Computed values

crystal  space group  system  theory  remark  result
Fe3TiC  Pm-3m  -  HSE12s  -  D(E) averaged from about 0.4 eV below to about 0.4 eV above EF 0.037 states/eV per atom
bcc Cr  -  -  optB86b-vdW  -  D(E) averaged from about 0.4 eV below to about 0.4 eV above EF 0.803 states/eV per atom
A15 IrMo3  -  point defect Ta_Mo, 4.17% Ta doping  HSE06 hybrid DFT  doubtful: the cells may differ in a second way, such as a distortion that only some of them made, so their differences needn't come from the stated change  D(E) averaged from about 0.4 eV below to about 0.4 eV above EF 0.782 states/eV per atom
BiPd14Zr  P4/mmm  point defect V_Pd^× (site 2 of 5), supercell of 32 atoms  SOGGA  -  D(E) averaged from about 0.4 eV below to about 0.4 eV above EF 1.037 states/eV per atom
Y4ScSe7  Cm  S substituting for Se (site 5 of 7), 1 in 21  HSE06 hybrid DFT  -  D(E) averaged from about 0.4 eV below to about 0.4 eV above EF 0.143 states/eV per atom
Ir3Cr  Pmmn  -  HSE03  -  D(E) averaged from about 0.4 eV below to about 0.4 eV above EF 0.729 states/eV per atom
tetragonal Ta5Si3  -  point defect Sn_Ta (11-fold site), 10% Sn doping  HSE06 hybrid DFT  -  D(E) averaged from about 0.4 eV below to about 0.4 eV above EF 0.307 states/eV per atom
TiAu4  C2/m  Co substituting for Au, 1 in 24  vdW-DF-cx  -  D(E) averaged from about 0.4 eV below to about 0.4 eV above EF 0.445 states/eV per atom
Y3PbC  Pm-3m  Bi substituting for Pb, 1 in 8  HSE06 hybrid DFT  -  D(E) averaged from about 0.4 eV below to about 0.4 eV above EF 0.407 states/eV per atom
AgCo  P-3m1  -  HSE06 hybrid DFT  -  D(E) averaged from about 0.4 eV below to about 0.4 eV above EF 0.284 states/eV per atom; spin polarization ratio near the Fermi energy -25.37 %; largest on-site spin moment 2.234 μ_B
Zr3Te2  I4/mmm  -  rVV10  -  D(E) averaged from about 0.4 eV below to about 0.4 eV above EF 0.793 states/eV per atom
Al2InPd8  P-1  point defect V_Al^×, supercell of 33 atoms  HSE06 hybrid DFT  doubtful: the average over energy may be far from the value at the Fermi level itself, and can even change the other way  D(E) averaged from about 0.4 eV below to about 0.4 eV above EF 0.286 states/eV per atom
Sn3Ti2Se10  P-1  point defect Al_Sn (site 2 of 2), 1 of 6 replaced  rVV10  -  D(E) averaged from about 0.4 eV below to about 0.4 eV above EF 0.416 states/eV per atom
SrAuZnSi2  I-4m2  neutral Au vacancy, 25-atom cell  MS0  -  D(E) averaged from about 0.4 eV below to about 0.4 eV above EF 0.241 states/eV per atom
MgLa2Sn9  P4/mmm  Pb substituting for Sn (site 3 of 4), 1 in 18  rev-vdW-DF2  -  D(E) averaged from about 0.4 eV below to about 0.4 eV above EF 0.525 states/eV per atom
Nb3CN2  R32  point defect V_Nb^× (site 1 of 2), supercell of 48 atoms  r²SCAN+rVV10  -  D(E) averaged from about 0.4 eV below to about 0.4 eV above EF 0.355 states/eV per atom
Y4RuNi3  P4/mmm  neutral Y vacancy (next to 4 Ni and 4 Ru), 32-atom cell  GGA-PBEsol  -  D(E) averaged from about 0.4 eV below to about 0.4 eV above EF 0.654 states/eV per atom
AuSb2F12  P-1  -  SCAN+rVV10  -  D(E) averaged from about 0.4 eV below to about 0.4 eV above EF 0.181 states/eV per atom
Pt3B  P2221  N substituting for B, 1 in 8  r²SCAN+SOC  -  D(E) averaged from about 0.4 eV below to about 0.4 eV above EF 0.467 states/eV per atom
NbZn2Al  P4/mmm  neutral Nb vacancy, 32-atom cell  r2SCAN meta-GGA  -  D(E) averaged from about 0.4 eV below to about 0.4 eV above EF 0.220 states/eV per atom
eta2-CuAl  -  point defect Ga_Cu (site 2 of 3), 10% Ga doping  r2SCAN meta-GGA  -  D(E) averaged from about 0.4 eV below to about 0.4 eV above EF 0.215 states/eV per atom
Ag2AlTe3  Cc  Cl substituting for Te (site 3 of 3), 1 in 18  HSE06 hybrid DFT  -  D(E) averaged from about 0.4 eV below to about 0.4 eV above EF 0.385 states/eV per atom
Pt12CrTi3  P4/mmm  point defect V_Ti^× (site 1 of 2), supercell of 32 atoms  r2SCAN meta-GGA  -  D(E) averaged from about 0.4 eV below to about 0.4 eV above EF 0.703 states/eV per atom; spin polarization ratio near the Fermi energy 23.00 %; total spin moment ms of the cell 6.627 μ_B; largest on-site spin moment 3.482 μ_B
CoYbCsS3  Cmcm  -  DFT-LDA  -  D(E) averaged from about 0.4 eV below to about 0.4 eV above EF 1.801 states/eV per atom; spin polarization ratio near the Fermi energy -6.76 %; largest on-site spin moment 0.460 μ_B
TaSi7C8  Cm  point defect Ta_Si^× (site 7 of 7), supercell of 32 atoms  vdW-DF-cx  -  D(E) averaged from about 0.4 eV below to about 0.4 eV above EF 0.239 states/eV per atom
BiGaSn6  P4/mmm  -  GGA-PBEsol  -  D(E) averaged from about 0.4 eV below to about 0.4 eV above EF 0.561 states/eV per atom
Al3ZnScHf  R3m  -  MS0  -  D(E) averaged from about 0.4 eV below to about 0.4 eV above EF 0.586 states/eV per atom
BiPS  Pnma  -  DFT-LDA  -  D(E) averaged from about 0.4 eV below to about 0.4 eV above EF 0.144 states/eV per atom
PuH3  P6_3/mmc  point defect C_H (9-fold site), 16.7% C doping  DFT-LDA  not the ground state  D(E) averaged from about 0.4 eV below to about 0.4 eV above EF 1.203 states/eV per atom; spin polarization ratio near the Fermi energy 89.17 %; total spin moment ms of the cell 8.84 μ_B; largest on-site spin moment 3.572 μ_B
ZnHf2C  R-3m  point defect V_Hf^×, supercell of 28 atoms  GGA-PBEsol  -  D(E) averaged from about 0.4 eV below to about 0.4 eV above EF 0.445 states/eV per atom
FeSc2Si2  C2/m  -  HSE06 hybrid DFT  -  D(E) averaged from about 0.4 eV below to about 0.4 eV above EF 0.395 states/eV per atom
Ti2Ba2O5  P4/mmm  point defect Mn_Ti, 1 of 8 replaced  GGA-PBEsol  -  D(E) averaged from about 0.4 eV below to about 0.4 eV above EF 0.353 states/eV per atom; spin polarization ratio near the Fermi energy -4.74 %; total spin moment ms of the cell 2.557 μ_B; largest on-site spin moment 3.739 μ_B